La12ZnSi5 (Immm); DFT-r2SCAN; resistivity times mean free path along worst axis: 48.6 ×10⁻¹⁶ Ω m²
ZrZn₂ (P6₃/mmc); DFT-r2SCAN; resistivity times mean free path along worst axis: 53.8 ×10⁻¹⁶ Ω m²
Mg₆PdPt₂ (P-3m1); DFT-r2SCAN; resistivity times mean free path along worst axis: 13.6 ×10⁻¹⁶ Ω m²
Zr3RuS6 (R-3); DFT-r2SCAN; resistivity times mean free path along worst axis: 43.2 ×10⁻¹⁶ Ω m²
As₂TeSe₆ (C2/m); r²SCAN+rVV10; resistivity times mean free path along worst axis: 27.3 ×10⁻¹⁶ Ω m²
Y2ScIn9 (P4/mmm); DFT-r2SCAN; resistivity times mean free path along worst axis: 12.8 ×10⁻¹⁶ Ω m²
Fe5Ni (P4/mmm); DFT-r2SCAN; resistivity times mean free path along worst axis: 11.6 ×10⁻¹⁶ Ω m²; spin polarisation of current: 57 %
TlLa₅Te₄ (I4/m); r²SCAN+rVV10; resistivity times mean free path along worst axis: 33.9 ×10⁻¹⁶ Ω m²
Ba2PdZn5 (Cmcm); DFT-r2SCAN; resistivity times mean free path along worst axis: 33.2 ×10⁻¹⁶ Ω m²
Ti₅NbBi₂ (I4/mmm); DFT-r2SCAN; resistivity times mean free path along worst axis: 27.9 ×10⁻¹⁶ Ω m²
CaRh₂Ga₂ (P4/mbm); DFT-r2SCAN; resistivity times mean free path along worst axis: 18.9 ×10⁻¹⁶ Ω m²
SrMg₃Pd₂ (P6/mmm); DFT-r2SCAN; resistivity times mean free path along worst axis: 17.0 ×10⁻¹⁶ Ω m²; spin polarisation of current: 3 %
Zr₆Sn₂O (P4/mnc); DFT-r2SCAN; resistivity times mean free path along worst axis: 28.8 ×10⁻¹⁶ Ω m²
Sn₂SbTe (I4₁/amd); r²SCAN+rVV10; resistivity times mean free path along worst axis: 22.7 ×10⁻¹⁶ Ω m²
SrPtGa₃ (I4mm); DFT-r2SCAN; resistivity times mean free path along worst axis: 17.0 ×10⁻¹⁶ Ω m²
V2FeB2 (P4/mbm); DFT-r2SCAN; resistivity times mean free path along worst axis: 19.2 ×10⁻¹⁶ Ω m²
Sr₂Ni₄ZnAs₃ (P-4m2); DFT-r2SCAN; resistivity times mean free path along worst axis: 29.3 ×10⁻¹⁶ Ω m²
Nb₂RuZn₃ (P6₃/mmc); DFT-r2SCAN; resistivity times mean free path along worst axis: 17.0 ×10⁻¹⁶ Ω m²
Ca3Mg2Rh (C2/c); DFT-r2SCAN; resistivity times mean free path along worst axis: 23.2 ×10⁻¹⁶ Ω m²
Sc3Pt2 (R-3); DFT-r2SCAN; resistivity times mean free path along worst axis: 27.6 ×10⁻¹⁶ Ω m²
Hf₂Ti₃Bi₂ (C2/m); DFT-r2SCAN; resistivity times mean free path along worst axis: 63.9 ×10⁻¹⁶ Ω m²
YMg₂P₂ (P-3m1); DFT-r2SCAN; resistivity times mean free path along worst axis: 516 ×10⁻¹⁶ Ω m²
Sr₃Pd₇Sb₂ (P2/m); DFT-r2SCAN; resistivity times mean free path along worst axis: 37.6 ×10⁻¹⁶ Ω m²
Mg7Au2 (P-3m1); DFT-r2SCAN; resistivity times mean free path along worst axis: 14.3 ×10⁻¹⁶ Ω m²
Sr₅YSe₆ (C2/m); r²SCAN+rVV10; resistivity times mean free path along worst axis: 47.9 ×10⁻¹⁶ Ω m²
Au₂ZnGa₂ (P6₃/mmc); DFT-r2SCAN; resistivity times mean free path along worst axis: 14.4 ×10⁻¹⁶ Ω m²
Ba₃In₂Sn₃ (Cmcm); DFT-r2SCAN; resistivity times mean free path along worst axis: 119 ×10⁻¹⁶ Ω m²
chromium gallium carbide (P6₃/mmc); DFT-r2SCAN; resistivity times mean free path along worst axis: 56.6 ×10⁻¹⁶ Ω m²
NbW₃Te₆Se₂ (Pmm2); r²SCAN+rVV10; resistivity times mean free path along worst axis: 359 ×10⁻¹⁶ Ω m²
Pa₃Cu₂Si₄ (C2/m); DFT-r2SCAN; resistivity times mean free path along worst axis: 35.4 ×10⁻¹⁶ Ω m²; spin polarisation of current: -18 %
Mo2Mn3Fe (P63/mmc); DFT-r2SCAN; resistivity times mean free path along worst axis: 20.3 ×10⁻¹⁶ Ω m²; spin polarisation of current: -2 %
Dy₇Ir₂Te₂ (Imm2); DFT-r2SCAN; resistivity times mean free path along worst axis: 98.5 ×10⁻¹⁶ Ω m²